With HSE06, we obtain for a pair made of oxygen-site fluorine and oxygen-site carbon in ferroelectric orthorhombic HfO2 (in its lowest form at each charge) (remark: unreliable, as a carrier is only weakly bound; not checked against measurements) a formation enthalpy change ΔH_f of the defect (q = -3, E_F = E_VBM) at -1.5% hydrostatic volumetric strain of 260 meV, a formation enthalpy change ΔH_f of the defect (q = -3, E_F = E_VBM) at +1.5% hydrostatic volumetric strain of -246 meV, a formation energy at -2% (001) biaxial strain relative to the unstrained crystal, charge state -3, Fermi level at the valence band maximum of 118 meV, a formation energy at +2% (001) biaxial strain relative to the unstrained crystal, charge state -3, Fermi level at the valence band maximum of -236 meV, a change in defect formation energy at -1% strain under uniaxial stress along [100], charge state -3, Fermi level at the VBM of -30 meV and a change in defect formation energy at +1% strain under uniaxial stress along [100], charge state -3, Fermi level at the VBM of 22 meV.
With HSE06 on r2SCAN geometries, we obtain for As-doped 4H-SiC (P6₃mc, 3.0×10²¹ cm⁻³, 6.25% of Si sites substituted) (periodic array of neutral dopants, site beside 4 C (quasi-cubic), at the undoped r2SCAN lattice, site symmetry 3m, no spin-orbit coupling) (remark: not checked against measurements) a calculated undoped host band gap of 3.137 eV.